Simulation summary

compound & space group & system & functional & result & lab value \\
\hline
scheelite-type BaMoO4 & I4_1/a & - & DFT-r2SCAN & net magnetic moment 0.00 μB per atom & - \\
PdTe5 (palladium telluride) & P-3m1 & - & r2SCAN+rVV10 & volume 27.9 Å³ per atom & - \\
AlSbB2O6 & C2/c & (2 2 -1) slab & r2SCAN+rVV10 & surface energy 0.55 J/m² & - \\
CuIn2AsS2 & I-4m2 & - & DFT-r2SCAN & theoretical band gap 0.00 eV & - \\
Yb2OsH6 (ytterbium osmium hydride) & Fm-3m & - & DFT-r2SCAN & bulk modulus 71 GPa & - \\
LiBe2AlS4 (lithium beryllium aluminum sulfide) & Pc & - & DFT-r2SCAN & net magnetic moment 0.00 μB per atom & - \\
YSc2Au3Sb4 & I-42d & - & r2SCAN+rVV10 & density 9.18 g/cm³; energy above competing phases 38 meV/atom; cohesive energy 4.30 eV/atom & - \\
Sc2HfSe6 (scandium hafnium selenide) & P-31m & - & r2SCAN+rVV10 & net magnetic moment 0.00 μB per atom & - \\
VWSe2S2 & P-6m2 & - & DFT-HSE06 & theoretical band gap 0.00 eV & - \\
CaNiCo2O6 (calcium nickel cobalt oxide) & Pnma & (1 0 1) slab & r2SCAN+rVV10 & surface energy 1.59 J/m² & - \\
CoAlB2O6 & C2/c & - & r2SCAN+U & shear modulus 197 GPa; Young's modulus 480 GPa & - \\
Cs3(P2O2F10)(PF6) & P-1 & temperature: 300 & PET-MAD, anharmonic (SCPH), on a structure that the potential relaxed and DFT didn't & lowest static frequency in the superlattice at 300 K by SCPH in a learned potential 5 cm⁻¹; static frequency of the softest mode that doubles the cell at 300 K by SCPH in a learned potential 5 cm⁻¹; anharmonicity σ, with zero-point motion, at 300 K by SCPH in a learned potential 0.27; vibrational free energy at 300 K by SCPH in a learned potential 30.1 meV per atom; anharmonicity σ, without zero-point motion, at 300 K by SCPH in a learned potential 0.27 & - \\
La2TiVO6 (lanthanum titanium vanadium oxide) & P2_1/c & - & r2SCAN+U with independent particles and r2SCAN+U's gap & spread of the onset of absorption between polarisations 0.12 eV; electronic permittivity by independent particles 7.40; absorption coefficient at 589 nm 0.30 per μm; limiting solar efficiency of a film 50 nm thick 14.4 % & - \\
ε-Ag3Sn & Pmmn & - & r2SCAN+rVV10 & plasma frequency along a 7.12 eV; plasma frequency along b 6.43 eV; plasma frequency along c 6.09 eV; highest plasma frequency of any direction 7.12 eV & - \\
TiO (titanium oxide) & P-62m & - & r2SCAN+U & density 5.06 g/cm³; energy above competing phases 13 meV/atom; states at Fermi level 0.10 per eV per atom & TiO (cubic, Fm-3m): density 4.95 g/cm³ (298 K) \\
AlSbTe & Pnma & - & rev-vdW-DF2 & formation energy -0.26 eV per atom & - \\